Computed values

With HSE06 hybrid DFT, we obtain for Ru substituting for Ge in GeBi4Te7 [P-3m1] (1 in 4) (remark: doubtful: it includes the strain energy of another functional's geometry) a substitution energy E_sub of 0.28 eV.

Calculations on germanium at the phosphorus position (GeP) (site 3 of 10) in triclinic SrSi7P10 [P1, No. 1] (1 in 20) with GGA-PBEsol yield a substitution energy E_sub of 1.36 eV.

Calculations on oxygen at the nitrogen position (ON) (site 1 of 5) in trigonal tantalum tungsten molybdenum nitride (TaW3MoN5) [P3m1, No. 156] (1 in 20) with r2SCAN meta-GGA yield a substitution energy E_sub of -0.14 eV.

Calculations on bismuth at the tin position (BiSn) (site 2 of 2) in rhombohedral tin telluride (Sn3Te4) [R-3m, No. 166] (1 in 12) with HSE06 hybrid DFT (remark: doubtful: it includes the strain energy of another functional's geometry) yield a substitution energy E_sub of 0.01 eV.